At the PBEsol + dilute-defect thermodynamics level, RhSi in Pnma (0.2 at.% excess Si) (remark: the same calculation in r2SCAN missed its lab check on diffusion in compounds; a lower path may exist) shows an effective activation energy at 300 °C of diffusion by the Rh vacancy, formation plus migration (along b) of 3.53 eV, an effective activation energy at 300 °C of diffusion by the Rh antisite-vacancy pair, formation plus migration (along b) of 10.14 eV, an effective activation energy at 300 °C of diffusion by the Si antisite-vacancy pair, formation plus migration (along b) of 2.93 eV and an effective activation energy at 300 °C of diffusion by the divacancy, formation plus migration (along b) of 5.03 eV.